Task: estimate the r2SCAN with HSE06 band edges result for a Mo_i center in rutile GeO2 (space group P4_2/mnm) (remark: a lower state may be missing; a further charge may be stable).
Answer: most positive thermodynamically stable charge state 6 e and lowest stable charge state 1 e

Task: estimate the r2SCAN ΔSCF on r2SCAN+rVV10 geometries result for a surface O atom (bonded to Hf, and to Ti of the adsorbate; accepting an H bond from O; level with the adsorbate-free surface's top heavy atom) beside the adsorbed product of the step O-Ti(OiPr)3* + H2O → O-Ti(OH)(OiPr)2* + iPrOH (earlier: Ti(OiPr)4 binds at O-H and loses OiPr as iPrOH) on hydroxylated monoclinic HfO2 (-111) facet with 2.3 terminal OH and 2.3 μ-OH groups per nm² (adsorbed at a surface density of 0.76 × 10¹⁴ per cm²) (remark: its lab check passed, but had no case like this; the product may have lower forms).
Answer: O 1s core ionization energy (relative to the vacuum level of the surface with no adsorbate, calibrated using one experimental peak) 535.17 eV, O 1s CLS relative to the substrate component -0.04 eV, O 1s initial-state shift vs. the substrate line 0.07 eV and O 1s core-level shift from the substrate line (final-state part only) -0.11 eV

Task: estimate the r2SCAN+rVV10 result for O2 adsorbed on Ge(110), with one H on each top Ge atom (coverage 0.74 per nm², intact) (remark: at best metastable, as a reacted form is lower in r2SCAN+rVV10).
Answer: d_min(O_ads···Ge_surf), nonbonded 3.56 Å and maximum change in O–O bond length upon adsorption 0.001 Å

Task: estimate the PBEsol ΔSCF on r2SCAN geometries result for the C_Si-P_Si associate in 4H-SiC (space group P6_3mc) (4H polytype, charge -1, on the Si site with 4 C at 1.88 to 1.89 Å, atom: P with 4 C at 1.70 to 1.84 Å, part of the defect) (remark: such values missed their lab check, which had only other elements).
Answer: P 2p XPS chemical shift vs. P on the Si site (q = +1) -1.26 eV

Task: estimate the r²SCAN result for polar orthorhombic (Pca21) ZrO2 with Ce on 12.5% of the cation sites (clamped to the polar phase's (001) plane at +2% biaxial strain, in its own lowest orientation, one quasi-random Zr28Ce4O64 cell) (remark: not checked against measurements).
Answer: relative energy with respect to the ferroelectric Pca2_1 film -12.0 meV per formula unit

Task: estimate the optB88-vdW//rev-vdW-DF2 result for the elementary step CH3OH(ads) → CH3O(ads) + H(ads) on Mo(110) at a toluene precoverage of 1.1 nm⁻² (cell cross-section 1.75 nm^2) (remark: the same calculation in rev-vdW-DF2 missed its lab check on clean surfaces' barriers).
Answer: activation energy (Ea) relative to the adsorbed reactant state 0.28 eV and Ea,rev (from separately adsorbed products) 1.89 eV

Q: What does HSE06 on r2SCAN geometries give for an O atom (bonded to 3 Ga at 1.86 to 1.96 Å) (the higher in coupling of 2 such) in amorphous InGaO_x (In/Ga = 1/5) (no defects, quench #7) (remark: such values missed their lab check; a learned potential made the glass)?
A: The ¹⁷O NMR quadrupolar coupling parameter C_Q is 6.39 MHz.

Q: What does r2SCAN+rVV10 give for an unsupported (001) nanosheet comprising 6 cationic layers of antipolar Pbca-HfO2 (Miller indices based on a 10.0 × 5.2 × 5.0 Å unit cell, unpassivated, 2 La_Hf + 1 V_O per 52 Å² cell, La in the surface cation layer) (remark: not checked against measurements)?
A: The average effective coordination number of La is 5.2, the average La bond length is 2.359 Å, the ⟨q_Bader⟩ of La is 2.13 e, the La–La nearest-neighbour separation is 5.70 Å, the minimum La–oxygen vacancy separation is 2.13 Å and the mean Δ(bond vector) far from dopants is 0.02 Å.

Q: What does HSE06 give for H interstitial in amorphous In-Ge-O (In:Ge = 5:1) (number of atoms: 155, sample index: 5) (remark: a learned potential made the glass; not checked against measurements; the RPA puts such levels lower in energy)?
A: The charge transition level ε(+1/-1) below the CBM using the lowest-energy site of each charge state (-1 state restricted to the hydride) is -1.19 eV and the energy of the conduction band minimum relative to the (+1/-1) transition level, between each charge state's most favourable site is -0.74 eV.

Task: estimate the PBEsol ΔSCF on r2SCAN geometries result for the F_O-Sc_Hf associate in HfZrO4 (space group Pc) (polar orthorhombic phase, Hf and Zr in alternate (001) planes, charge 0, on the O site with 2 Hf at 2.04 to 2.13 Å and 1 Zr at 2.17 Å, atom: F with 1 Sc at 2.15 Å, 1 Hf at 2.25 Å, 1 Zr at 2.28 Å and 4 O at 2.49 to 2.76 Å, part of the defect) (remark: such values missed their lab check, which had only other elements).
Answer: F 1s XPS chemical shift vs. F on the O site (q = +1) -0.48 eV

Task: estimate the ωB97M-V/SMD//B3LYP-D4 result for the second transition state in the aqueous oxidation of the Si-H bond of SiF3-H by H2O2 with HCl (3 further explicit waters, etchant at 1 mol/L, its parts already together, multistep oxidation; at this point: Si-O forms, H-O forms, Si-H breaks, O-O breaks and H transfer).
Answer: Si-H WBO (bond to leaving group) 0.56, charge of the central Si in Knizia's intrinsic atomic orbital scheme 1.88 e, leaving H atom charge (IAO) -0.18 e and forming-bond Si–O Wiberg index 0.04

Task: estimate the r2SCAN ΔSCF result for an O atom (neighbours Ga at 1.84 Å (which has 4 O), Ga at 1.86 Å (4 O), Ga at 2.05 Å (5 O), In at 2.50 Å (7 O)) in amorphous 1:4:1 indium-gallium-zinc oxide (no defects, quench #5) (remark: not checked against measurements; a learned potential made the glass).
Answer: O 1s core-level binding energy shift relative to the O average in the defect-free film 0.56 eV

Q: What does r2SCAN+rVV10 give for antipolar o-Hf0.5Zr0.5O2 (Pbca) with 6.25% Lu cation substitution compensated by 1.56% vacancies on the O sublattice (epitaxial constraint: polar phase (111), biaxial strain -2%, orientation of lowest energy for this phase, 1 SQS, Hf15Zr15Lu2O63) (remark: not checked against measurements)?
A: The pseudocubic lattice parameter, shortest axis is 4.988 Å, the intermediate pseudocubic lattice constant is 5.056 Å and the largest pseudocubic lattice parameter is 5.207 Å.

Q: What does r2SCAN with half a core hole give for an O atom (neighbours Ga at 1.90 Å (which has 4 O), Ga at 1.95 Å (5 O), Ga at 2.01 Å (5 O), Zn at 2.03 Å (5 O)) in amorphous Ga-Zn oxide (Ga:Zn = 5:1) (defect-free, quenched sample 1, 1 eV broadening, energy scale calibrated to ZnO's measured peak) (remark: not checked against measurements; a learned potential made the glass)?
A: The O K-edge XAS peak cross-section (1st of 3 peaks) is 1.25 Mb, the absolute height of the 2nd of 3 peaks in the oxygen K-edge absorption spectrum is 1.19 Mb and the σ_abs at the 3rd of 3 O K-edge peaks is 0.87 Mb.

Task: estimate the PBEsol result for B in fcc Rh: grain-boundary diffusion, Σ9 (114)[1-10] symmetric tilt (remark: the same calculation in r2SCAN missed its lab check).
Answer: activation energy for diffusion along [1-10] (including any defect formation energy) 0.99 eV, activation energy for diffusion along [22-1] (including any defect formation energy) 2.27 eV, minimum activation energy over directions, referenced to bulk diffusion -1.31 eV and ΔQ + E_seg for the direction of lowest activation energy, with ΔQ = Qgb − Q_bulk -1.96 eV

Task: estimate the r²SCAN result for carbon substituting for oxygen together with added hydrogen near the amorphous HfO2/amorphous InGaZn4O7 interface (d_int = 6.2 Å (in a-InGaZn4O7, from interface #1)) (remark: one site in one model; this method missed its lab check).
Answer: O-H bond length, charge state +7 0.970 Å, harmonic O-H stretch wavenumber, charge state +7 3672 1/cm, fundamental O-H stretch frequency (anharmonic), charge state +7 3487 1/cm, O-D stretch frequency in the harmonic approximation, charge state +7 2674 1/cm and O-D local vibrational mode (LVM) frequency with anharmonic correction, charge state +7 2575 1/cm